Computed values

Al-terminated θ-CuAl2(110) / 7 atomic planes of N-terminated rock-salt TaN(111) / Al-terminated θ-CuAl2(110) junction, listed from the bottom up, matched at 3:7:3 surface cells, strained by up to 2.1%, each crystal's close-packed rows turned from the last one's by 17° then 17° | RPBE (remark: the same calculation in r2SCAN missed its lab check; an idealized interface; a layer is distorted or partly rebuilt; counted to the lower form of the bare face) | W_adh (lower CuAl₂/TaN interface): 0.48 J m-2 | Wad between TaN and the overlying CuAl₂: 0.54 J m-2